DFT results

According to HISS, an O dangling bond (backed by two Al) with added H near the interface of amorphous Al2O3 on monolayer MoS2 (1.3 Å into the amorphous Al2O3 from interface 1) (remark: one site in one model; shallow levels aren't counted; a lower structure may be missing) has a thermodynamically stable charge state over the entire 1L-MoS₂ band gap of 0.00 e.